Computed values

Task: estimate the result of a mean-field microkinetic model on r2SCAN+rVV10//rev-vdW-DF2 (worse than guessing on published processes) for thermal ALD of Cu on Cu(111) from [Cu(Me-amd)]2, then HCOOH (doses: 10 Pa for 2 s then 100 Pa for 10 s, with 5 s purges, Me-amd: N,N'-dimethylacetamidinate) (remark: this model missed its lab check; the precursor already loosens a ligand as it lands; the model has no sink for the precursor's carbon, so any that stays limits growth).
Answer: lower bound of the atomic layer deposition temperature window, scanned over 50–400 °C 50 °C

Task: estimate the result of a mean-field microkinetic model on optB88-vdW//rev-vdW-DF2 (worse than guessing on published processes) for thermal ALD of Ni on Ni(111) from Ni(CH2CHCH2)2, then O2, then NH3 (doses: 10 Pa for 2 s then 100 Pa for 10 s then 100 Pa for 10 s, with 5 s purges) (remark: this model missed its lab check; the model has no sink for the precursor's carbon, so any that stays limits growth; saturation is unsure, as dense layers rebuild the surface).
Answer: lower bound of the atomic layer deposition temperature window, scanned over 50–400 °C 150 °C

Q: What does a mean-field microkinetic model on RPBE//rev-vdW-DF2 (worse than guessing on published processes) give for thermally driven ALD of rhodium on Rh(100) with [Rh(η5-C5H5)(η2-C2H4)2] in the first half-cycle and O2 in the second (doses: 10 Pa for 2 s then 100 Pa for 10 s, with 5 s purges) (remark: this model missed its lab check; the precursor already loosens a ligand as it lands; the model has no sink for the precursor's carbon, so any that stays limits growth; saturation is unsure, as dense layers rebuild the surface)?
A: The lower bound of the atomic layer deposition temperature window, scanned over 50–400 °C is 150 °C.

Q: What does a mean-field microkinetic model on rev-vdW-DF2 (worse than guessing on published processes) give for the thermal ALD cycle W(C6H6)2 / purge / O3 / purge for W on W(110) (doses: 10 Pa for 2 s then 100 Pa for 10 s, with 5 s purges) (remark: this model missed its lab check; the growth of metal is probably false, as such processes give oxides; the model has no sink for the precursor's carbon, so any that stays limits growth; saturation is unsure, as dense layers rebuild the surface; rests on which adsorbates are assumed to crowd each other; the precursor may go on decomposing, so the real window may end far lower; the film may be impure)?
A: The lower bound of the atomic layer deposition temperature window, scanned over 50–400 °C is 400 °C.

Task: estimate the result of a mean-field microkinetic model on rev-vdW-DF2 (worse than guessing on published processes) for two-step thermal ALD of Ru on Ru(10-11), with a Ru(C5H4Et)2 dose followed by a H2O dose (doses: 10 Pa for 2 s then 100 Pa for 10 s, with 5 s purges) (remark: this model missed its lab check; the model has no sink for the precursor's carbon, so any that stays limits growth; rests on which adsorbates are assumed to crowd each other; the precursor may go on decomposing, so the real window may end far lower; the film may be impure).
Answer: lower bound of the atomic layer deposition temperature window, scanned over 50–400 °C 250 °C